Computed values

formula  case  theory  remark  transition level above valence band of monoclinic ZrO2 (0/-1) [eV]  transition level below conduction band of monoclinic ZrO2 (0/-1) [eV]  transition level above valence band of amorphous SiO2 (0/-1) [eV]  transition level below conduction band of amorphous SiO2 (0/-1) [eV]
H atom in an interstitial position near the boundary between monoclinic ZrO2(001) and amorphous SiO2  host a-SiO2, depth from interface 1: 0.7 Å, bonded neighbors: 1 O at q = +1, 1 Si at q = -1  DFT-HSE06  one site in one model; a metastable level; this method missed its lab check  2.19  3.02  2.72  4.75